Calculated properties

| Crystal | Symmetry | System | Method | Remark | Result | experiment |
|---|---|---|---|---|---|---|
| the aqueous cleavage of the Si-O bond of Si(SiH3)3-OH (a cluster model of silicon) by HF | - | 3 further explicit waters, etchant at 1 mol/L, associative path | PBE0-D3(BJ)/SMD//B3LYP-D4 | this method missed its lab check; in ωB97M-V/SMD it lies below a neighboring minimum, so is no barrier from that side | ΔG(separated reactants → TS2) for Si–O bond cleavage with 2 transfers of H at 25 °C 63.9 kJ mol⁻¹ | - |
| zinc blende boron monophosphide | - | - | PBEsol | - | isotropic on-site force constant of B 19.6 eV/Å² | - |
| P in place of one Rh atom 5.2 Å below the Rh(110) surface | - | - | r2SCAN+rVV10 on rescaled rev-vdW-DF2 geometries | the same calculation in rev-vdW-DF2 missed its lab check on pure metals | E_form(P_Rh) with respect to PH3(g) − 3/2 H2(g) and solid Rh -0.49 eV | - |
| Cu(100), with half a layer of Cl in fourfold hollows (c(2×2)) | - | (dimethylamino)trimethylsilane adsorbed, surface cell area 1.01 nm² | transition-state theory on optB88-vdW//r2SCAN+rVV10 | not checked against measurements | Arrhenius Ea for molecular desorption at 250 °C 0.66 eV; log10[k_des,mol (s⁻¹)] at 150 °C 9.1; log10[k_des,mol (s⁻¹)] at 250 °C 10.6; log10[k_des,mol (s⁻¹)] at 350 °C 11.6; log10[k_des,mol (s⁻¹)] at 450 °C 12.3 | - |
| wurtzite GaN with Zn on 12.5% of the cation sites and Ti on 12.5% of the cation sites | - | stress-free, one quasi-random Ga36Zn6Ti6N48 cell | LDA | not checked against measurements | square of the thickness-mode electromechanical coupling factor kt 2.7 % | - |
| one zinc atom on an unsupported 1H-phase MoSe2 monolayer with one selenium vacancy on the upper side | - | as adsorbed, incident from above | r2SCAN+rVV10 | this method missed its lab check | out-of-plane position relative to the sheet center plane 1.72 angstrom | - |
| gas-phase silylation Cu(acac)2 + Si2H6 → Cu(SiH3)(acac) + SiH3OC(CH3)(CHC(CH3)(O)) | - | acac: acetylacetonate | PBE0-D3(BJ)//ωB97X-D3(BJ) | not checked against measurements | ΔrH(298 K) 88.5 kJ mol⁻¹ | - |
| gas-phase dissociative ionization e⁻ + Nb(NtBu)H2 → NbH2 + NtBu⁺ (rearranged) + 2 e⁻ | - | - | ωB97M-V//ωB97X-D3(BJ) | not checked against measurements; unsure, as CCSD(T) disagrees | thermodynamic threshold energy at 0 K 11.53 eV | - |
| amorphous carbon-doped silicon oxide (SiCOH) with a methyl/Si molar ratio of one third (represented by Si30C10O55H30) | - | reaction Si-O + H2 → Si-H + H-O of one molecule with one Si-O bond, mean value for 3 representative bonds | r2SCAN on r2SCAN+rVV10 geometries | the same calculation in r2SCAN+rVV10 missed its lab check on reaction energies; the glass is a bond-switching model | reaction energy ΔE referenced to the isolated molecule and the bare glass, negative if favorable 1.49 eV | - |
| wurtzite gallium mononitride | P63mc, hexagonal | Ga_i, total magnetic moment 1 μB for q = +2 and 0 μB for q = +1 | DD-r2SCAN | such values missed their lab check | ΔE_rel at q = +2, initial geometry q = +1 1.01 eV; ΔE_rel at q = +1, initial geometry q = +2 0.98 eV | - |
| clean NiAl(110) slab | - | surface Ni atom (bonded to 6 Al and 4 Ni, and to Si of the adsorbate; 0.1 Å below the adsorbate-free surface's top heavy atom) beside reacted trisilylamine (split into H7NSi3 (on Al and Ni) and 2 × H (on Ni)), 1.08 nm⁻² coverage | r2SCAN+rVV10 | other products may be lower | shortest Ni-Al bond distance 2.43 angstrom; distance from Ni to its farthest bonded Al neighbor 2.58 angstrom; min. Ni-Ni bond distance 2.78 angstrom; maximum Ni–Ni bond length 2.90 angstrom; interatomic distance of the Ni-Si bond (substrate to adsorbate) 2.22 angstrom | - |
| amorphous In2O3 | - | O atom (neighbours In at 2.16 Å (which has 5 O), In at 2.20 Å (5 O), In at 2.22 Å (5 O), In at 2.28 Å (6 O); 2.6 Å from the defect) at an O vacancy (charge +2; the missing O was bonded to 3 In; nearest metals In at 2.2 Å, In at 2.6 Å, In at 2.7 Å, In at 3.4 Å and In at 3.7 Å) | HSE06 ΔSCF on r2SCAN geometries | not checked against measurements; a learned potential made the glass; includes a lasting rearrangement of the glass; without the cell's charged background, about 0.2 eV higher per unit of positive charge | O 1s binding energy relative to the average for oxygen in the defect-free film 0.88 eV | - |
| low-cristobalite SiO2(101) (single-silanol coverage: 4.9 nm⁻²) | - | band of the O-H stretch of hydrogen-bonded OH bonded to Si (the higher in wavenumber of 2 such; one mode per cell) at the reacting site after the step O-H* + SiMe2(NMe2)2 → O-SiMe2(NMe2)* + HNMe2, 1.6 nm² surface cell | r2SCAN+rVV10 | the product may have lower forms | average interatomic distance in the bonds that stretch 0.976 angstrom; Cartesian force constant of the bonded pair projected onto the bond axis 44.0 eV/Å²; H-bond length d(H···O) 2.07 angstrom | - |
| HfF4(100) | - | reaction Hf* + F* + SiBr4(g) → HfBr* + SiFBr3(g) at a top Hf atom (originally bonded to 6 F), 1.52 nm² cell | ωB97M-V//r2SCAN+rVV10 | not checked against measurements | ligand uptake energy (negative = exothermic) -0.30 eV | - |
| formation of [Co(C3H4N2)(H2O)5]²⁺ from [Co(H2O)6]²⁺ and C3H4N2 in aqueous solution with release of H2O | - | ligand, in any protonation state: imidazole | r2SCAN-D4/SMD//B3LYP-D4 with no outer waters | the same calculation in ωB97M-V/SMD missed its lab check; the method's mean absolute error on like measurements is 8.8 log units | log K for binding at 25 °C 3.8 | - |
| amorphous Ga2O3 (a-Ga2O3) | - | O atom (bonded to 3 Ga; 3.76 Å from the defect) at an O vacancy holding one H (charge -1; as H on metal; the missing O was bonded to 3 Ga; nearest metals Ga at 1.7 Å, Ga at 1.9 Å, Ga at 2.2 Å, Ga at 2.7 Å and Ga at 3.2 Å) | HSE06 on r2SCAN geometries | such values missed their lab check; a learned potential made the glass; metals trap two of the electrons, and in HSE06 such forms are almost never as stable as charge +1 | ¹⁷O quadrupole coupling constant (C_Q) 6.29 MHz | - |
| titanium(III) nitride | Fm-3m, cubic | (331) slab, unreconstructed vicinal with (111) terraces ending in N, minimum-energy edge termination in PBEsol with chemical potentials halfway between their limits, least coordinated site 3-coordinate N, 0.67 N missing per repeat compared with bulk and terraces | PBEsol | not checked against measurements | work function Φ 4.24 eV | TiN (Fm-3m): work function = 4.7 eV |
| β-Si3N4(0001) surface with 6.0 NH2 groups and 6.0 NH groups per nm² | - | etch step (*N)2(*NH)Si(SH) + H2O(g) → (*N)2(*NH)Si(OH) + H2S(g) (H2O replacing SH), cell area 1.50 nm² | HSE06-D3(BJ)//r2SCAN+rVV10 | - | E_LUMO of the reacted slab (E_vac = 0, any gas product removed) -0.69 eV | - |
| wurtzite zinc monoxide | P63mc, hexagonal | Ta_Zn, +3 charge state, 1 × 10²⁰ defects per cm³, excluding scattering by free carriers, isotropic average | r2SCAN + T-matrix and Boltzmann transport | this method missed its lab check on dopants that give free carriers; the defect's scattering is probably a little low | phononic thermal conductivity kph at 200 K 24.8 W/m-K; phononic thermal conductivity kph at 400 K 15.7 W/m-K; phononic thermal conductivity kph at 600 K 11.5 W/m-K | - |
| vapor-phase elimination of atomic F from NbFCl to give NbCl | - | - | CCSD(T)//ωB97X-D3(BJ) | not checked against measurements | 0 K bond dissociation energy 6.57 eV | - |
| isolated neutral Cr–Fe atom pair | - | head-on impact, CM-frame energies, lowest electronic state obtained | scalar-relativistic r2SCAN | not checked against measurements | internuclear separation at closest approach for E = 1000 eV 0.510 angstrom; internuclear separation at closest approach for E = 3000 eV 0.3499 angstrom | - |
| SiCl4 adsorbed on zinc-blende ZnS(110), with one H2S for each top Zn, a third of them split into SH and H | - | molecular adsorption, coverage 0.82 nm⁻² | HSE06-D3//r2SCAN+rVV10 | not checked against measurements | E_slab+ads − E_slab − E_ads,free -0.50 eV | - |
| isolated neutral Ga–Se atom pair | - | most stable electronic state found, plus sign indicates excess positive charge on the Se side | scalar-relativistic r2SCAN | - | dipole moment with the atoms 0.6 Å apart 0.82 D; dipole moment with the atoms 0.7 Å apart 0.35 D; dipole moment with the atoms 0.8 Å apart 0.53 D; dipole moment with the atoms 0.9 Å apart 0.80 D; dipole moment with the atoms 1 Å apart 0.74 D; dipole moment with the atoms 1.1 Å apart 0.50 D | - |
| AbbA CaB-stacked parallel HfSe2-on-GaSe heterobilayer | - | registry given bottom first, anions in caps, strained to a shared lattice constant a | rev-vdW-DF2 | not checked against measurements | vacuum-aligned VBM (upper-side vacuum) -5.731 eV; E_CBM w.r.t. the vacuum above the top surface -5.166 eV | - |